Calculated properties

[r²SCAN+rVV10] clean (110) facet of Mo, HfCl4 adsorbed on a full inhibitor layer of acetic acid (bound by AcOH → C2H3O* + O* + ½ H2; 3.9 per nm²), 1.54 nm² surface unit cell: nearest-neighbour distance from the molecule's Cl to surface Mo = 2.50 Å, shortest Hf–O distance between the molecule and an inhibitor (Hf in the molecule, O in the inhibitor) = 2.15 Å, Δz of the precursor's Hf from the undisturbed layer's top heavy atom, positive above it = -0.1 Å, net Bader charge of the adsorbed molecule = -0.05 e